At the r2SCAN meta-GGA level, cleavage on the (101) plane of WSi2 in I4/mmm (C11b structure, cut between atomic planes 0.98 Å apart, with Si outermost on both sides) shows a cleavage stress σ at an opening of 1.05 Å (unrelaxed) of 26.9 GPa, a cleavage stress σ at an opening of 1.4 Å (unrelaxed) of 12.2 GPa, a cleavage stress σ at an opening of 1.9 Å (unrelaxed) of 4.54 GPa, a cleavage stress σ at an opening of 2.6 Å (unrelaxed) of 2.00 GPa and a cleavage stress σ at an opening of 3.6 Å (unrelaxed) of 0.70 GPa. At the r2SCAN meta-GGA level, cleavage along the (111) plane of Au in #225 (cut between atomic planes 2.38 Å apart) shows a cleavage stress σ at an opening of 0.15 Å (unrelaxed) of 8.49 GPa, a cleavage stress σ at an opening of 0.3 Å (unrelaxed) of 12.0 GPa, a cleavage stress σ at an opening of 0.45 Å (unrelaxed) of 12.9 GPa, a cleavage stress σ at an opening of 0.6 Å (unrelaxed) of 12.3 GPa, a cleavage stress σ at an opening of 0.8 Å (unrelaxed) of 10.7 GPa and a cleavage stress σ at an opening of 1.05 Å (unrelaxed) of 8.52 GPa. At the r2SCAN meta-GGA level, cleavage along the (111) plane of Ir in #225 (cut between atomic planes 2.22 Å apart) shows a cleavage stress σ at an opening of 0.15 Å (unrelaxed) of 27.5 GPa, a cleavage stress σ at an opening of 0.3 Å (unrelaxed) of 39.9 GPa, a cleavage stress σ at an opening of 0.45 Å (unrelaxed) of 42.8 GPa, a cleavage stress σ at an opening of 0.6 Å (unrelaxed) of 40.4 GPa, a cleavage stress σ at an opening of 0.8 Å (unrelaxed) of 33.7 GPa and a cleavage stress σ at an opening of 1.05 Å (unrelaxed) of 24.9 GPa. According to r2SCAN meta-GGA, brittle cleavage along a (111) sheet of Cr solutes occupying Cu lattice sites in Cu in #225 (4.52 Cr per nm² or 1 per 4 primitive cells of the plane, neutral cell, cut between atomic planes 2.06 Å apart) has a cleavage stress σ at an opening of 0.25 Å (unrelaxed) of 18.3 GPa, a cleavage stress σ at an opening of 0.45 Å (unrelaxed) of 21.9 GPa, a cleavage stress σ at an opening of 0.5 Å (unrelaxed) of 22.1 GPa, a cleavage stress σ at an opening of 0.65 Å (unrelaxed) of 21.2 GPa, a cleavage stress σ at an opening of 0.9 Å (unrelaxed) of 17.8 GPa and a cleavage stress σ at an opening of 1.4 Å (unrelaxed) of 10.7 GPa. At the r2SCAN meta-GGA level, brittle cleavage along a (100) sheet of Bi solutes occupying Si lattice sites in Si in #227 (1.69 Bi per nm² or 1 per 4 primitive cells of the plane, neutral cell, cut between atomic planes 1.36 Å apart) shows a cleavage stress σ at an opening of 0.25 Å (unrelaxed) of 19.1 GPa, a cleavage stress σ at an opening of 0.45 Å (unrelaxed) of 28.2 GPa, a cleavage stress σ at an opening of 0.54 Å (unrelaxed) of 29.2 GPa, a cleavage stress σ at an opening of 0.65 Å (unrelaxed) of 28.1 GPa, a cleavage stress σ at an opening of 0.9 Å (unrelaxed) of 23.4 GPa and a cleavage stress σ at an opening of 1.4 Å (unrelaxed) of 13.4 GPa. According to r2SCAN meta-GGA, cleavage along the (101) plane of MoSi2 in #139 (C11b structure, cut between atomic planes 0.98 Å apart, with Si outermost on both sides) has a cleavage stress σ at an opening of 1.05 Å (unrelaxed) of 28.7 GPa, a cleavage stress σ at an opening of 1.4 Å (unrelaxed) of 15.1 GPa, a cleavage stress σ at an opening of 1.9 Å (unrelaxed) of 6.12 GPa, a cleavage stress σ at an opening of 2.6 Å (unrelaxed) of 2.38 GPa and a cleavage stress σ at an opening of 3.6 Å (unrelaxed) of 0.74 GPa. According to r2SCAN meta-GGA, cleavage along the (111) plane of Rh in #225 (cut between atomic planes 2.19 Å apart) has a cleavage stress σ at an opening of 0.15 Å (unrelaxed) of 21.5 GPa, a cleavage stress σ at an opening of 0.3 Å (unrelaxed) of 31.7 GPa, a cleavage stress σ at an opening of 0.45 Å (unrelaxed) of 34.6 GPa, a cleavage stress σ at an opening of 0.6 Å (unrelaxed) of 33.4 GPa, a cleavage stress σ at an opening of 0.8 Å (unrelaxed) of 29.2 GPa and a cleavage stress σ at an opening of 1.05 Å (unrelaxed) of 22.9 GPa. According to r2SCAN meta-GGA, cleavage on the (110) plane of NaCl in Fm-3m (cut between atomic planes 1.98 Å apart, with Na and Cl outermost on both sides) has a cleavage stress σ at an opening of 1.05 Å (unrelaxed) of 4.14 GPa, a cleavage stress σ at an opening of 1.4 Å (unrelaxed) of 3.04 GPa, a cleavage stress σ at an opening of 1.9 Å (unrelaxed) of 1.85 GPa, a cleavage stress σ at an opening of 2.6 Å (unrelaxed) of 0.71 GPa and a cleavage stress σ at an opening of 3.6 Å (unrelaxed) of 0.26 GPa. According to r2SCAN meta-GGA, cleavage through a sheet of Ga on Al sites in the (111) plane of Al in Fm-3m (3.63 Ga per nm² or 1 per 4 primitive cells of the plane, neutral cell, cut between atomic planes 2.30 Å apart) has a cleavage stress σ at an opening of 0.25 Å (unrelaxed) of 10.3 GPa, a cleavage stress σ at an opening of 0.45 Å (unrelaxed) of 12.4 GPa, a cleavage stress σ at an opening of 0.65 Å (unrelaxed) of 11.6 GPa, a cleavage stress σ at an opening of 0.9 Å (unrelaxed) of 9.36 GPa, a cleavage stress σ at an opening of 1.4 Å (unrelaxed) of 5.38 GPa and a cleavage stress σ at an opening of 2.2 Å (unrelaxed) of 2.30 GPa. According to DFT (PBEsol), brittle cleavage along a (110) sheet of Ni solutes occupying Fe lattice sites in Fe in #229 (4.55 Ni per nm² or 1 per 4 primitive cells of the plane, neutral cell, cut between atomic planes 1.97 Å apart) has a cleavage stress σ at an opening of 0.25 Å (unrelaxed) of 28.2 GPa, a cleavage stress σ at an opening of 0.45 Å (unrelaxed) of 36.3 GPa, a cleavage stress σ at an opening of 0.56 Å (unrelaxed) of 37.3 GPa, a cleavage stress σ at an opening of 0.65 Å (unrelaxed) of 36.9 GPa, a cleavage stress σ at an opening of 0.9 Å (unrelaxed) of 32.3 GPa and a cleavage stress σ at an opening of 1.4 Å (unrelaxed) of 19.9 GPa. According to r2SCAN meta-GGA, cleavage on the (111) plane of CaF2 in Fm-3m (fluorite-type structure, cut between atomic planes 1.57 Å apart, with F outermost on both sides) has a cleavage stress σ at an opening of 1.05 Å (unrelaxed) of 4.56 GPa, a cleavage stress σ at an opening of 1.4 Å (unrelaxed) of 2.66 GPa, a cleavage stress σ at an opening of 1.9 Å (unrelaxed) of 1.17 GPa, a cleavage stress σ at an opening of 2.6 Å (unrelaxed) of 0.39 GPa and a cleavage stress σ at an opening of 3.6 Å (unrelaxed) of 0.15 GPa. At the r2SCAN meta-GGA level, cleavage along the (01-12) plane of SiC in #186 (4H polytype, a cut that shares one atomic plane's atoms between the two sides, with C outermost on both sides) (remark: this cut was chosen for its relaxed work, and a flat one may break fewer bonds) shows a cleavage stress σ at an opening of 0.15 Å (unrelaxed) of 37.0 GPa, a cleavage stress σ at an opening of 0.3 Å (unrelaxed) of 59.7 GPa, a cleavage stress σ at an opening of 0.45 Å (unrelaxed) of 71.8 GPa, a cleavage stress σ at an opening of 0.6 Å (unrelaxed) of 76.5 GPa, a cleavage stress σ at an opening of 0.68 Å (unrelaxed) of 76.8 GPa and a cleavage stress σ at an opening of 0.8 Å (unrelaxed) of 74.6 GPa. According to r2SCAN meta-GGA, cleavage along the (10-10) plane of GaN in #186 (wurtzite structure, cut between atomic planes 1.84 Å apart, with Ga and N outermost on both sides) has a cleavage stress σ at an opening of 1.4 Å (unrelaxed) of 15.0 GPa, a cleavage stress σ at an opening of 1.9 Å (unrelaxed) of 7.18 GPa, a cleavage stress σ at an opening of 2.6 Å (unrelaxed) of 2.39 GPa and a cleavage stress σ at an opening of 3.6 Å (unrelaxed) of 0.64 GPa. According to DFT (PBEsol), brittle cleavage along a (0001) sheet of Ni solutes occupying Co lattice sites in Co in #194 (4.78 Ni per nm² or 1 per 4 primitive cells of the plane, neutral cell, cut between atomic planes 1.98 Å apart) has a cleavage stress σ at an opening of 2.2 Å (unrelaxed) of 5.95 GPa. At the r2SCAN meta-GGA level, brittle cleavage along a (0001) sheet of Sc solutes occupying Ru lattice sites in Ru in #194 (3.95 Sc per nm² or 1 per 4 primitive cells of the plane, neutral cell, cut between atomic planes 2.13 Å apart) shows a cleavage stress σ at an opening of 0.25 Å (unrelaxed) of 27.6 GPa, a cleavage stress σ at an opening of 0.45 Å (unrelaxed) of 34.2 GPa, a cleavage stress σ at an opening of 0.57 Å (unrelaxed) of 35.0 GPa, a cleavage stress σ at an opening of 0.65 Å (unrelaxed) of 34.7 GPa, a cleavage stress σ at an opening of 0.9 Å (unrelaxed) of 31.2 GPa and a cleavage stress σ at an opening of 1.4 Å (unrelaxed) of 20.4 GPa. At the r2SCAN meta-GGA level, cleavage along the (0001) plane of Zn in #194 (cut between atomic planes 2.46 Å apart) shows a cleavage stress σ at an opening of 0.15 Å (unrelaxed) of 2.74 GPa, a cleavage stress σ at an opening of 0.3 Å (unrelaxed) of 3.78 GPa, a cleavage stress σ at an opening of 0.45 Å (unrelaxed) of 4.10 GPa, a cleavage stress σ at an opening of 0.6 Å (unrelaxed) of 3.99 GPa, a cleavage stress σ at an opening of 0.8 Å (unrelaxed) of 3.84 GPa and a cleavage stress σ at an opening of 1.05 Å (unrelaxed) of 3.48 GPa. According to r2SCAN meta-GGA, cleavage on the (211) plane of NiAl in Pm-3m (cut between atomic planes 1.17 Å apart, with Ni and Al outermost on both sides) has a cleavage stress σ at an opening of 1.4 Å (unrelaxed) of 17.4 GPa, a cleavage stress σ at an opening of 1.9 Å (unrelaxed) of 10.2 GPa, a cleavage stress σ at an opening of 2.6 Å (unrelaxed) of 4.59 GPa and a cleavage stress σ at an opening of 3.6 Å (unrelaxed) of 1.24 GPa. According to r2SCAN meta-GGA, cleavage along the (0001) plane of MoP in #187 (WC-type structure, cut between atomic planes 1.59 Å apart, with P outermost on one side and Mo on the other) has a cleavage stress σ at an opening of 0.15 Å (unrelaxed) of 26.4 GPa, a cleavage stress σ at an opening of 0.3 Å (unrelaxed) of 41.7 GPa, a cleavage stress σ at an opening of 0.45 Å (unrelaxed) of 47.9 GPa, a cleavage stress σ at an opening of 0.52 Å (unrelaxed) of 48.3 GPa, a cleavage stress σ at an opening of 0.6 Å (unrelaxed) of 47.6 GPa and a cleavage stress σ at an opening of 0.8 Å (unrelaxed) of 40.1 GPa. According to r2SCAN meta-GGA, cleavage along the (110) plane of GaAs in #216 (cut between atomic planes 2.00 Å apart, with Ga and As outermost on both sides) has a cleavage stress σ at an opening of 0.15 Å (unrelaxed) of 8.20 GPa, a cleavage stress σ at an opening of 0.3 Å (unrelaxed) of 13.2 GPa, a cleavage stress σ at an opening of 0.45 Å (unrelaxed) of 15.6 GPa, a cleavage stress σ at an opening of 0.6 Å (unrelaxed) of 16.5 GPa, a cleavage stress σ at an opening of 0.67 Å (unrelaxed) of 16.5 GPa and a cleavage stress σ at an opening of 0.8 Å (unrelaxed) of 16.3 GPa. At the r2SCAN meta-GGA level, cleavage along the (110) plane of GaP in #216 (cut between atomic planes 1.93 Å apart, with Ga and P outermost on both sides) shows a cleavage stress σ at an opening of 0.15 Å (unrelaxed) of 10.1 GPa, a cleavage stress σ at an opening of 0.3 Å (unrelaxed) of 15.8 GPa, a cleavage stress σ at an opening of 0.45 Å (unrelaxed) of 18.8 GPa, a cleavage stress σ at an opening of 0.6 Å (unrelaxed) of 19.8 GPa, a cleavage stress σ at an opening of 0.8 Å (unrelaxed) of 19.0 GPa and a cleavage stress σ at an opening of 1.05 Å (unrelaxed) of 16.2 GPa. According to r2SCAN meta-GGA, cleavage on the (100) plane of CoSi2 in Fm-3m (fluorite-type structure, cut between atomic planes 1.33 Å apart, with Co outermost on one side and Si on the other) (remark: r2SCAN probably overstates the clean faces' magnetism) has a cleavage stress σ at an opening of 0.15 Å (unrelaxed) of 16.6 GPa, a cleavage stress σ at an opening of 0.3 Å (unrelaxed) of 25.7 GPa, a cleavage stress σ at an opening of 0.45 Å (unrelaxed) of 30.0 GPa, a cleavage stress σ at an opening of 0.6 Å (unrelaxed) of 30.9 GPa, a cleavage stress σ at an opening of 0.8 Å (unrelaxed) of 29.6 GPa and a cleavage stress σ at an opening of 1.05 Å (unrelaxed) of 26.5 GPa.